Task: estimate the vdW-DF-cx result for As2Ga2S3Te3 (R3m, No. 160).
Answer: density of states within about 0.2 eV of the Fermi level 0.148 states/eV per atom

Q: What does LDA give for the Ir-Sn compound IrSn2 (C2/m, No. 12)?
A: The density of states within about 0.2 eV of the Fermi level is 0.437 states/eV per atom.

Q: What does PBEsol give for the Co-Pt-Ni-Al compound Co2PtNi2Al5 (P4mm, No. 99)?
A: The density of states within about 0.2 eV of the Fermi level is 0.516 states/eV per atom.

Q: What does vdW-DF2 give for cobalt platinum nickel germanide (CoPtNi2Ge2) (P4mm, No. 99)?
A: The density of states within about 0.2 eV of the Fermi level is 0.712 states/eV per atom.

Task: estimate the r²SCAN result for In2AsP (P4/mmm, No. 123) (under +2.25% shear between [001] and [110]).
Answer: density of states within about 0.2 eV of the Fermi level 0.546 states/eV per atom and mean Fermi velocity 6.343 10⁵ m/s

Q: What does HSE06 give for the Hf-Cr-Zn compound Hf2CrZn (P4/mmm, No. 123) (same cell size and shape as Ti2CrZn)?
A: The density of states within about 0.2 eV of the Fermi level is 0.675 states/eV per atom, the mean Fermi velocity is 4.264 10⁵ m/s, the elastic constant C11 is 352.0 GPa, the elastic constant C12 is 200.7 GPa, the elastic constant C13 is 177.3 GPa and the elastic constant C33 is 269.6 GPa.

Task: estimate the HSEsol result for the Mg-Ga-Al compound Mg6GaAl (P4/mmm, No. 123).
Answer: density of states within about 0.2 eV of the Fermi level 0.352 states/eV per atom

Q: What does PBEsol give for the Mo-Ni compound MoNi7 (Fm-3m, No. 225)?
A: The density of states within about 0.2 eV of the Fermi level is 1.327 states/eV per atom, the spin polarisation near the Fermi level is -21.68 %, the shear modulus (Hill average) is 99.77 GPa, the Young's modulus (Hill average) is 262.7 GPa, the elastic constant C11 is 319.0 GPa and the elastic constant C12 is 198.9 GPa.

Q: What does HSE06 give for the Zn-Al-Ga compound Zn3Al4Ga (R-3m, No. 166) (under +3.6% shear between [1-100] and [11-20])?
A: The density of states within about 0.2 eV of the Fermi level is 0.273 states/eV per atom.

Q: What does SCAN give for Co2C (Pnnm) (+1.6% uniaxial strain along [001])?
A: The density of states within about 0.2 eV of the Fermi level is 0.893 states/eV per atom.

Task: estimate the LDA result for Ir2CoNiAl4 (P4/mmm).
Answer: density of states within about 0.2 eV of the Fermi level 0.394 states/eV per atom

Q: What does r²SCAN give for IrCu8 (I4/mmm)?
A: The density of states within about 0.2 eV of the Fermi level is 0.423 states/eV per atom.

Task: estimate the LDA result for the Ti-Pd compound Ti5Pd (P4/mmm, No. 123) (uniaxial strain ε = +0.8% along [001]).
Answer: density of states within about 0.2 eV of the Fermi level 1.287 states/eV per atom

Q: What does HSE06 give for vanadium palladium nitride (V3PdN) (Pm-3m, No. 221)?
A: The density of states within about 0.2 eV of the Fermi level is 0.586 states/eV per atom, the shear modulus (Hill average) is 51.50 GPa, the Young's modulus (Hill average) is 144.9 GPa, the elastic constant C11 is 297.7 GPa, the elastic constant C12 is 241.3 GPa and the elastic constant C44 is 76.97 GPa.

Task: estimate the optB86b-vdW result for the Ba-Ir-Pb compound BaIrPb (P4/nmm, No. 129) (under an applied pressure of 4 GPa).
Answer: density of states within about 0.2 eV of the Fermi level 0.732 states/eV per atom

Task: estimate the optB86b-vdW result for the Y-Co-Mg compound YCo2Mg3 (P6/mmm, No. 191).
Answer: density of states within about 0.2 eV of the Fermi level 1.002 states/eV per atom, spin polarisation near the Fermi level -51.44 % and largest spin moment on one atom 0.768 μB